DFT results

## an As dangling bond (backed by one As, one Ga and one In) near the interface of Al2O3 on As-terminated In0.5Ga0.5As(001), 1.4 Å into the In0.5Ga0.5As from interface 2, the lower As-terminated (001) face of In0.5Ga0.5As against Al2O3, total charge 0, reaction: among the atoms of As• + H2O, a step that breaks O-H and forms As-H
RPBE results
remark: one path at one site in one model; the reactants have a lower arrangement; not checked against measurements
energy of the initial state relative to the neutral dangling bond alone and H2O in the gas: -0.12 eV

## a Ga dangling bond (backed by three N) near the interface of SiO2 on the polar faces of GaN, 0.7 Å into the GaN from interface 1, the Ga face, (0001), of GaN against SiO2, total charge 0, reaction: Ga• + H2O → Ga-OH + H
r²SCAN+rVV10 results
remark: one path at one site in one model; the released atom ends up bonded, not free; may include a change elsewhere in the stack; not checked against measurements
energy of the initial state relative to the neutral dangling bond alone and H2O in the gas: -1.65 eV
energy of the transition state relative to the neutral dangling bond alone and H2O in the gas: -0.10 eV

## Si_2O≡Si dangling bond near the Si(001)/SiO2 interface, 1.2 Å into the Si from interface 1, total charge 0, reaction: Si• + H2O → Si-OH + H
RPBE results
remark: one path at one site in one model; the released atom ends up bonded, not free; an end point may not be fully relaxed; the path dips below its start; not checked against measurements
energy of the initial state relative to the neutral dangling bond alone and H2O in the gas: 0.28 eV

## Ge dangling bond backed by two Si and one Ge near the interface of SiO2 on relaxed Si0.5Ge0.5(001), 0.9 Å into the Si0.5Ge0.5 from interface 1, total charge 0, reaction: Ge• + H2O → Ge-OH + H
r2SCAN results
remark: one path at one site in one model; the released atom ends up bonded, not free; not checked against measurements
energy of the initial state relative to the neutral dangling bond alone and H2O in the gas: -0.15 eV
energy of the transition state relative to the neutral dangling bond alone and H2O in the gas: 0.78 eV